Computed values

[r²SCAN-L] CdAg5 [F-43m]: enthalpy of formation = 0.09 eV atom⁻¹
[GGA-PBEsol] SrLaIr4Ge4 [Cmmm]: enthalpy of formation = -0.72 eV atom⁻¹